1. Ti4SiC2As (P-6m2), (11-20) surface, 4.6 Å film: vdW-DF3-opt1 work function φ 3.99 eV
2. In4Se3S (Pm, no. 6): N12 (remark: doubtful: it includes the strain energy of another functional's geometry) formation energy per atom -0.43 eV atom⁻¹
3. Ba2CaRuSe6 (C2/m): DFT-PBEsol cell parameter a 9.495 Å, unit-cell edge length b 11.87 Å, unit-cell parameter c 6.690 Å, ρ_calc 5.522 g/cm^3, mean nearest-neighbour (NN) spacing 2.691 Å, average distance d_avg from Ru to the 6 nearest atoms 2.536 Å
4. Y2CI2 (R-3m, no. 166), Ge_C, sublattice concentration 1/7: rVV10 calculated widest band gap in the vicinity of the Fermi level 0.442 eV, calculated ε(lowest unoccupied) − ε(highest occupied) 0.442 eV
5. Ni7Sn (Fm-3m, no. 225), Co_Ni (next to 12 Ni), sublattice concentration 1/28: DFT-PBEsol ΔE_sub -0.04 eV
6. Mn (R-3m), (0001) surface, 9.9 Å film: PET-OMat-S (machine-learned potential) surface formation energy 2.56 J m⁻²
7. Ba2Se3S (P1, no. 1), N_S, N doping level: 25%: DFT-PBEsol total magnetic moment per cell 1 Bohr magnetons, largest atomic spin magnetic moment 0.474 Bohr magnetons
8. La8RhGe5 (I-4, no. 82), N_i (q = 0), 28-atom host supercell: DFT-r2SCAN largest displacement of a host atom 1.198 Å